DFT results

Mo [Im-3m], free-standing 0.47 nm diameter [111] nanowire, 3 atoms per repeat, in a competing spin state with moments of up to 0.41 μB that sum to 1.22 μB | r2SCAN meta-GGA (remark: the relaxation wasn't fully converged; magnetic here, unlike the bulk, perhaps spuriously; its moments are unsure; functionals differ widely on its moments) | relative energy per 3-atom cell (above its spin state with moments of up to 0.57 μB that sum to 0.87 μB) 0.001 eV
Pt [Fm-3m], free-standing 0.46 nm diameter [110] nanowire, 3 atoms per repeat, in a competing spin state with moments of up to 0.38 μB that sum to 0.98 μB | r2SCAN on rescaled PBEsol geometries (remark: functionals differ widely on its moments; its moments gain little, and may vanish with more k-points) | relative energy per 3-atom cell (above its spin state with moments of up to 0.75 μB that sum to 2.06 μB) 0.030 eV
niobium disilicide [P6222], free-standing (0001) nanofilm (thickness 0.22 nm), 1 atomic layer, in a competing nonmagnetic state | PBEsol on rescaled r2SCAN geometries | relative energy per 3-atom cell (above its spin state with moments of up to 1.14 μB that sum to 1.14 μB) 0.094 eV